Computed values

Formula & Space group & System & Theory & Calculated energy band gap [eV] \\
\hline
RbAu2PSe4 & I222 & - & HSE06 & 2.24 \\
Ge1 I4 Pb1 & C2/m, no. 12 & nanosheet, 4-layer slab & HSE06 & 2.79 \\
Si4 Ta3 Zr2 & P2$_{1}$/c, no. 14 & (010) slab, slab thickness = 13.6 Å & HSE06 & 0.00 \\
Ba2CuF6 & Cmce & - & HSE06 & 4.86 \\
ordered Mg$_{0.5}$Zn$_{0.5}$Ag & Fm-3m, no. 225 & (110) slab, slab thickness = 4.5 Å & r2SCAN+SOC & 0.00 \\
Hf1 Se4 Sn1 & P2$_{1}$/m, no. 11 & nanosheet, 2-layer slab & r2SCAN+D3(BJ) & 0.94 \\
Nb1 S4 Se2 Sn2 & C2/m, no. 12 & nanosheet, 2-layer slab & HISS & 0.00 \\
Ti2PSe2 & R-3m & sheet, 1 layer & LDA & 0.00 \\